Simulation summary

Task: estimate the RPBE//rev-vdW-DF2 result for CoH(PF3)4* dissociation to CoH(PF3)3* and PF3* on the Si-terminated CoSi2(111) surface at a precoverage of 5.4 Cl nm⁻² (periodic surface cell of 1.49 square nanometres) (remark: the barrier may be too high, as the path starts above the reactants' lowest state; only an estimate, as no saddle converged; the reactant is unbound in this method, so this means little).
Answer: intrinsic activation energy of the surface step, from the adsorbed reactant 2.78 eV

Task: estimate the rev-vdW-DF2//r2SCAN+rVV10 result for the reaction Sn-O-H* + GaMe3 → Sn-O-GaMe2* + CH4 (next cycle's ligand exchange; following O-H* + SnCl4 → O-SnCl3* + HCl and then O-SnCl3* + H2O → O-SnCl2(OH)* + HCl and then O-SnCl2(OH)* + H2O → O-SnCl(OH)2* + HCl and then O-SnCl(OH)2* + H2O → O-Sn(OH)3* + HCl; the grafted Sn is bonded to one O and one OH of the surface) on α-cristobalite SiO2(101) with 4.9 single silanols per nm² (1.63 nm² cell) (remark: not checked against measurements; the starting surface has a lower form).
Answer: adsorption energy E_ads of the reactant (negative = exothermic) -0.81 eV, reaction energy from separated reactants to separated products -1.58 eV, net energy change for adsorption plus surface reaction, starting from separated reactants and excluding product desorption -1.76 eV and ΔE for desorption of the volatile product 0.18 eV

Task: estimate the HISS result for interstitial C near the a-HfO2/a-InGaZn4O7 interface (on the amorphous HfO2 side of interface 2 at 0.4 Å, 3 O neighbours in the +4 state and 2 O + 1 Zn in the +2 state) (remark: one site in one model; one charge is only metastable; not converged with the cell's size; its depth differs with its charge; the same calculation in HSE06 missed its lab check).
Answer: +4/+3 trap level above the valence band edge of amorphous InGaZn4O7 4.68 eV and +4/+2 trap level above the valence band edge of amorphous InGaZn4O7 3.65 eV

Task: estimate the transition-state theory on RPBE//r2SCAN+rVV10 result for the reaction SiH2Cl* + H* → SiH2* + HCl(g) (elimination from an adsorbed fragment; the group's Cl leaves with the other site's H) at the two atoms of one dimer (Ge-SiH2Cl and Ge-H) on otherwise H-terminated Ge(001)-(2×1) (2.56 nm² simulation cell) (remark: not checked against measurements; a lower path may exist).
Answer: log10 of the rate constant in s⁻¹ from the start of the path at 300 °C -7.8, log10 of the rate constant in s⁻¹ from the start of the path at 400 °C -4.6 and log10 of the rate constant in s⁻¹ from the start of the path at 500 °C -2.2

Q: What does rev-vdW-DF2 give for the elementary step CH2CCH* + * → CHCCH* + H* on Ir(100) (remark: this method missed its lab check)?
A: The intrinsic activation energy of the surface step, from the adsorbed reactant is 1.22 eV.

Task: estimate the r²SCAN result for a pair made of a F atom occupying an O lattice site and a Ca atom occupying a Ga lattice site in monoclinic gallium(III) oxide (lowest-energy configuration for each charge state) (remark: not checked against measurements).
Answer: relaxation volume in charge state 0 12.6 Å³, formation energy sensitivity to equibiaxial tensile strain in the (001) plane for the defect with charge 0, ∂E_form/∂ε -224 meV/% and strain derivative of the defect formation energy under uniaxial tension along [100], charge state 0 -50 meV/%

Task: estimate the r2SCAN+rVV10 result for yttrium- and gadolinium-doped Pca2_1 ZrO2 with the two dopants on 3.12% and 3.12% of the cation sites respectively and 1.56% of the O sites vacant for charge compensation (zero external stress, random alloy modelled by one Zr30YGdO63 SQS).
Answer: theoretical density 6.040 g cm⁻³ and effective polar-mode frequency 298 1/cm

Q: What does r2SCAN+rVV10 give for one H2O molecule in non-crystalline GeSe2 (at rest in the deepest energy well of a single cell, centered 2.98 Å from the closest atom of the undisturbed matrix, with a closest contact of 2.59 Å between H and Se) (remark: a learned potential made the glass)?
A: The ω_harm of the guest (highest mode, fixed host) is 3760 1/cm, the 2nd largest harmonic wavenumber of the guest species with the host immobilized is 3660 1/cm, the guest harm. vib. freq. (3rd highest, glass fixed) is 1590 1/cm, the harmonic wavenumber ν̃ of the 4th highest guest mode in a rigid glass matrix is 350 1/cm, the harmonic wavenumber ν̃ of the 5th highest guest mode in a rigid glass matrix is 320 1/cm and the harmonic wavenumber ν̃ of the 6th highest guest mode in a rigid glass matrix is 240 1/cm.

Task: estimate the r2SCAN+rVV10 result for a freestanding (101)-oriented Hf0.5Zr0.5O2 thin film 8 cation layers thick, cut from the ferroelectric orthorhombic Pca2_1 phase (P ∥ c, alternating Hf/Zr planes, 1 O_ads (peroxo) per face per 37 Å²) (remark: not checked against measurements; it may have no barrier to the lower form; only metastable).
Answer: bulk-referenced out-of-plane strain between cation planes 7 and 8 (labeled from the face with positive bound polarization charge) -11.4 %

Q: What does HSE give for a N atom occupying an O lattice site in bixbyite indium(III) oxide (net spin moment: 0 μB for charge +1, 1 μB for charge 0) (remark: one charge is never the lowest (negative U); a lower electronic state was found; one vibration describes it poorly; the host also self-traps holes; from an extrapolated curve; such barriers missed their lab check, and real ones can be far lower)?
A: The ΔEb for h⁺ capture (Marcus), initial charge state 0 is 0.17 eV.

Q: What does collision-limit rate theory on ωB97M-V//ωB97X-D3(BJ) give for the gas-phase ligand exchange Hf(C2H5)2F2 + Zn(C2H5)2 → Hf(C2H5)3F + Zn(C2H5)F (remark: not checked against measurements; no saddle was found, and the real rate may be far lower; one step's saddle wasn't found in DFT)?
A: The upper bound on log10(reaction probability per collision) at 100 °C (high-pressure limit) is -17.7, the upper bound on log10(reaction probability per collision) at 200 °C (high-pressure limit) is -14.1, the upper bound on log10(reaction probability per collision) at 300 °C (high-pressure limit) is -11.7 and the upper bound on log10(reaction probability per collision) at 400 °C (high-pressure limit) is -10.0.

Task: estimate the PBEsol on rescaled r2SCAN geometries result for the V_Co–He complex in cobalt monosilicide (CoSi) in P2_13 (remark: not checked against measurements).
Answer: base-10 logarithm of the number of vacancies per host atom needed to bind half of the helium atoms at 100 °C -49.5, base-10 logarithm of the number of vacancies per host atom needed to bind half of the helium atoms at 400 °C -27.3 and base-10 logarithm of the number of vacancies per host atom needed to bind half of the helium atoms at 800 °C -16.9

Q: What does r2SCAN+rVV10 give for a shorted capacitor of wurtzite Al0.67Sc0.33N (0001) between Nb(111) electrodes (8 cation planes thick, ordered alloy with zigzag chains of the rarer cation, bcc Nb strained to fit the film, abrupt single-domain model) (remark: not checked against measurements; the electrode is strained by up to 5.3%)?
A: The out-of-plane electric field in the film (negative when opposite to the polarization) is -1.2 MV/cm.

Task: estimate the LAK on r2SCAN geometries result for a Ga atom (bonded to 4 O at 1.82 to 1.88 Å) (the highest in coupling of 3 such) in amorphous indium gallium zinc oxide with an atomic ratio of In:Ga:Zn = 1:4:1 (defect-free, melt-quenched sample 4) (remark: such values missed their lab check; a learned potential made the glass).
Answer: ⁷¹Ga C_Q 17.6 MHz

Task: estimate the rev-vdW-DF2//r2SCAN+rVV10 result for Sn(NMe2)4 adsorbed on hydroxylated wurtzite ZnO(0001), with 5.6 bridging OH per nm² (coverage 0.92 per nm², intact) (remark: not checked against measurements; the slab has an unscreened polarization field; a bond of the surface opens).
Answer: adsorption energy, negative when adsorption is favourable -2.25 eV

Task: estimate the GGA-PBEsol result for polar orthorhombic (Pca21) HfO2 with Ca on 3.12% of the cation sites and Nb on 6.25% of the cation sites (stress-free, one quasi-random Hf29Nb2CaO64 cell, uniform polarization reversal with oxygen crossing the cation planes, through Pbcm) (remark: not checked against measurements).
Answer: polarization switching barrier 159.1 meV per formula unit, ΔE(reversed − initial), same dopant site occupancy -0.6 meV per formula unit and ½ΔP on switching, c-axis component 67.5 μC/cm²